Calculated properties

| formula | symmetry | system | method | remark | substitution energy [eV] |
|---|---|---|---|---|---|
| Sc3C2Sb | P6_3/mmc | scandium-site hafnium (3-fold site), substituted fraction x = 1/18 | r2SCAN-L | doubtful: it includes the strain energy of another functional's geometry | -1.3 |
| SrSn2 | P-3m1 | tin-site arsenic, substituted fraction x = 1/18 | r2SCAN+SOC | doubtful: it includes the strain energy of another functional's geometry | 0.2 |
| Li2MnBr5 | Cm | manganese-site tin, substituted fraction x = 1/4 | mBEEF | doubtful: it includes the strain energy of another functional's geometry | 0.9 |
| Ti2ZnN MAX phase | - | titanium-site gold, substituted fraction x = 1/16 | r2SCAN+SOC | - | 2.5 |
| TiMoAl6 | P4/mmm | aluminum-site silicon (next to 8 Al and 4 Ti), substituted fraction x = 1/24 | PBEsol | - | -0.2 |
| Ta3AlB8 | P6/mmm | Ti substituting for Ta (site 1 of 2), 1 in 12 | r²SCAN | - | -1.7 |
| TlInBr3 | R3 | thallium-site aluminum (site 1 of 2), substituted fraction x = 1/6 | r²SCAN | - | 2.0 |
| Hf4S3Se4Te | P3m1 | hafnium-site lutetium (site 2 of 4), substituted fraction x = 1/12 | SevenNet-0 (machine-learned potential) | doubtful: it includes the strain energy of another functional's geometry | -0.3 |
| AgIBr2 | C2/m | silver-site cadmium, substituted fraction x = 1/8 | PBEsol+D3(BJ) | - | -1.0 |
| SrScSb | I4/mmm | scandium-site zirconium, substituted fraction x = 1/10 | r2SCAN+rVV10 | doubtful: it includes the strain energy of another functional's geometry | 0.4 |
| Ba2SnBiO6 | Fm-3m | tin-site arsenic, substituted fraction x = 1/4 | r2SCAN-L | doubtful: it includes the strain energy of another functional's geometry | 1.3 |
| Ge5Si | R32 | silicon-site tin, substituted fraction x = 1/8 | PBEsol | - | 0.3 |